{"formula": "4H-SiC", "sg": "#186", "case": "Zr_C, 4H, C(k) site, q = +1, 1 unpaired e⁻, off-center Zr, no phonon-carrier scattering, n_def = 1×10²⁰ cm⁻³", "xc": "HSE06 (partly with r²SCAN force constants) + T-matrix and Boltzmann transport", "remark": "the same calculation in r2SCAN missed its lab check on dopants that give free carriers; the defect's scattering is probably a little low; leaves out scattering by the defect's spin or reorientation; from a small supercell, whose images affect the defect strongly", "average inverse relaxation time for phonon-defect scattering at 2 THz [ns⁻¹]": 1.1, "average inverse relaxation time for phonon-defect scattering at 3 THz [ns⁻¹]": 8.7, "average inverse relaxation time for phonon-defect scattering at 4 THz [ns⁻¹]": 100, "average inverse relaxation time for phonon-defect scattering at 6 THz [ns⁻¹]": 210, "average inverse relaxation time for phonon-defect scattering at 8 THz [ns⁻¹]": 230, "average inverse relaxation time for phonon-defect scattering at 12 THz [ns⁻¹]": 250}